With r²SCAN+rVV10, we obtain for CsRbSn2I6 [Pmc21] a heat of formation of -1.0 eV per atom.
With PBEsol, we obtain for tetragonal NbInAl2 [I4/mmm] a heat of formation of -0.2 eV per atom.
With r²SCANh, we obtain for Zn16ReP7N24 [Pm] a heat of formation of -0.5 eV per atom.
With r2SCAN, we obtain for orthorhombic TiMoAl6 [Cmmm] a heat of formation of -0.4 eV per atom.
With r2SCAN, we obtain for trigonal Ag3Cd2Al3 [P3m1] a heat of formation of 0.0 eV per atom.
With r²SCAN+rVV10, we obtain for rhombohedral CsNaO [R-3m] a heat of formation of -1.3 eV per atom.
With HSE06, we obtain for orthorhombic PbPtCl4 [Cmc2_1] a heat of formation of -0.9 eV per atom.
Calculations on orthorhombic La2ThSiTe3 [P2_12_12_1] with r²SCAN+rVV10 yield a heat of formation of -1.4 eV per atom.
With r²SCAN+rVV10, we obtain for rhombohedral Sb2TeSe2 [R-3m] a heat of formation of -0.2 eV per atom.
With r2SCAN, we obtain for Lu2CTe [R-3m] a heat of formation of -1.0 eV per atom.
Calculations on GdAg24InRh6F48 [P-1] with r2SCAN yield a heat of formation of -1.6 eV per atom.
Calculations on trigonal KNb2CS2 [P-3m1] with r2SCAN yield a heat of formation of -1.1 eV per atom.
With r²SCAN+rVV10, we obtain for orthorhombic YSi (yttrium monosilicide) [Cmcm] a heat of formation of -0.9 eV per atom.
Calculations on Na2Ti4O9 [P21/m] with r²SCAN+rVV10 yield a heat of formation of -3.1 eV per atom.
With HSEsol, we obtain for Sn14Te13S [R3] a heat of formation of -0.3 eV per atom.
With r2SCAN, we obtain for triclinic Sr3Ge2As4 [P-1] a heat of formation of -0.9 eV per atom.